DFT results

- CoRh$_9$Ir$_2$ (No. 123): r²SCAN maximum sphere-projected spin moment 2.23 μB
- Sc3Fe2Ge3 (Cmcm): r²SCAN maximum sphere-projected spin moment 2.32 μB, energy of the lowest competing magnetic order relative to the lowest altermagnetic order -61 meV per magnetic atom
- Co$_4$NiIr$_4$ (No. 139): r²SCAN maximum sphere-projected spin moment 1.95 μB, energy of the lowest competing magnetic order relative to the lowest altermagnetic order -124 meV per magnetic atom
- CrPSe$_4$ (No. 12): r2SCAN+rVV10 maximum sphere-projected spin moment 2.87 μB
- CrRu5 (Cm): r²SCAN maximum sphere-projected spin moment 2.25 μB
- MnPdRhSe4 (Cm): r²SCAN maximum sphere-projected spin moment 4.09 μB
- Rb$_2$PbNpS$_4$ (No. 10): r2SCAN+rVV10 maximum sphere-projected spin moment 2.96 μB
- orthorhombic yttrium orthoferrite: r2SCAN+U maximum sphere-projected spin moment 3.94 μB, mean spin splitting ⟨ΔE$_s$⟩ of the filled bands (topmost 1 eV) 0.018 eV, splitting between spin-up and spin-down bands averaged over the bottom 1 eV of empty states 0.006 eV, energy of the lowest competing magnetic order relative to the lowest altermagnetic order 28 meV per magnetic atom